Simulation summary

B2GP-PLYP-D3(BJ)//ωB97X-D3(BJ) gives the gas-phase dissociation MoO2Cl(OMe) → MoO2(OMe) + Cl (remark: not checked against measurements) a bond dissociation energy at 0 K of 4.44 eV. ωB97M-V//ωB97X-D3(BJ) predicts that the gas-phase dissociation InMe2(nBu) → InMe2 + nBu (remark: not checked against measurements) has a bond dissociation energy at 0 K of 2.58 eV.